Calculated properties

1. slab model of the orthorhombic Pca21 Hf<sub>0.5</sub>Zr<sub>0.5</sub>O<sub>2</sub> (001) surface (free-standing, 6 cation layers), each surface takes up 3 H<sub>2</sub>O per 26 Å² cell, polar direction c, Hf and Zr ordered in alternate layers, face polarities refer to the film as cut: HSE06 on r²SCAN+rVV10 geometries (remark: the same calculation in r2SCAN+rVV10 missed its lab check; the film left that phase as it relaxed, and what it became depends on the search; rough, as the bare film leaves this phase) energy change from the bare film (per H2O taken up, negative if favorable) -0.866 eV
2. slab model of the orthorhombic Pca21 ZrO<sub>2</sub> (001) surface (free-standing, 6 cation layers), polar axis along c, uptake of 2 NH<sub>3</sub> per face per 27 Å² cell, face polarity as cut: LDA on r²SCAN+rVV10 geometries (remark: not checked against measurements; the film left that phase as it relaxed, and what it became depends on the search; rough, as the bare film leaves this phase) energy change from the bare film (per NH3 taken up, negative if favorable) -1.547 eV
3. slab model of the orthorhombic Pca21 HfO<sub>2</sub> (011) surface (free-standing, 8 cation layers), polar axis along c, 3 O replaced by NH on each surface per 37 Å² cell: one-shot HSE06 on r²SCAN+rVV10 orbitals and geometries (remark: not checked against measurements; includes the effect of the field from its faces' net charge; rough, as the bare film leaves this phase) energy change from the bare film (per O replaced by NH, taking up NH3 and giving off H2O, negative if favorable) 1.221 eV